Calculations on ErAgSn in #216 with r2SCAN yield a density of states within about 0.2 eV of the Fermi level of 2.573 states/eV per atom, a mean Fermi velocity of 0.500 10⁵ m/s, a spin polarisation near the Fermi level of -94.73 % and a largest spin moment on one atom of 2.796 μB.